Computed values

Within DFT (r2SCAN), 6H-perovskite Ba3MgSb2O9 (T/K = 300) is found to have an upper cut-off frequency enclosing 50% of the integrated spectral thermal conductivity κ(ω) of 62 cm^-1 and an upper cut-off frequency enclosing 90% of the integrated spectral thermal conductivity κ(ω) of 236 cm^-1.

Li2SrGeS4 (space group I-42m) was studied in DFT (r2SCAN), where its root-mean-square displacement of lithium along the c axis at 298 K equals 0.172 Å, its root-mean-square displacement of lithium perpendicular to the c axis at 298 K equals 0.128 Å, its root-mean-square displacement of strontium along the c axis at 298 K equals 0.107 Å, its root-mean-square displacement of strontium perpendicular to the c axis at 298 K equals 0.106 Å, its root-mean-square displacement of germanium along the c axis at 298 K equals 0.094 Å and its root-mean-square displacement of germanium perpendicular to the c axis at 298 K equals 0.086 Å.

Within hybrid DFT (HSE06), MgHfN2 (space group R-3m) is found to have a high-frequency dielectric constant ε_∞ of 6.69, a refractive index of 2.59, a birefringence of 0.328, a normal-incidence reflectivity from ε_∞ of 0.196 and an electronic polarizability of 7.01 Å³ per formula unit.

Within r2SCAN and r2SCAN+rVV10, BPS4 (space group I222) (remark: signs depend on the cell's orientation) is found to have an electronic term of the EO tensor element r41 of 1.32 pm/V, an electronic term of the EO tensor element r52 of 0.82 pm/V and an electronic term of the EO tensor element r63 of 0.88 pm/V.